{"compound": "an extra Ag atom in organosilicate glass (SiCOH) with one methyl group to each Si", "system": "Fermi level at mid-gap", "method": "DD-PBE0 on r2SCAN geometries", "remark": "not checked against measurements; the glass is a bond-switching model", "q of the most stable charge state [e]": 1}
{"compound": "cubic InP", "space_group": "F-43m", "system": "titanium on the indium sublattice at the In-core 90° Shockley partial dislocation, Burgers vector 1/6⟨112⟩, line along ⟨110⟩, glide plane (111), core structure: glide set, with the double-period reconstruction, one defect per 16.7 Å of line", "method": "HSE06 on r2SCAN geometries", "remark": "not checked against measurements", "stable q (core site, E_F 64% of the way from VBM to CBM) [e]": 1, "equilibrium charge state q in the bulk for E_F = E_VBM + 64% of E_g [e]": 0.00, "(+1/0) transition level above the bulk valence band maximum for the defect in bulk material [eV]": 0.59}
{"compound": "Ag_i in amorphous ZrSiO4", "system": "E_F = E_CBM − E_g/2", "method": "PBEsol on r2SCAN geometries", "remark": "not checked against measurements; a learned potential made the glass", "q of the most stable charge state [e]": 1}
{"compound": "cubic Si", "space_group": "Fd-3m", "system": "copper replacing silicon at the Shockley partial of 30° character, Burgers vector 1/6⟨112⟩, line along ⟨110⟩, glide plane (111), core structure: glide set, with its core atoms paired along the line, one defect per 15.4 Å of line", "method": "HSE06 on r2SCAN geometries", "remark": "not checked against measurements", "equilibrium charge state q at the dislocation core for E_F = E_VBM + E_g/2 [e]": -1, "most stable charge state in the bulk with the Fermi level at mid-gap [e]": -1, "core-site defect level (0/-1) above bulk E_v [eV]": 0.38, "(+1/0) transition level above the bulk valence band maximum for the defect in bulk material [eV]": 0.17, "(0/-1) transition level above the bulk valence band maximum for the defect in bulk material [eV]": 0.45, "(-1/-2) transition level above the bulk valence band maximum for the defect in bulk material [eV]": 0.97}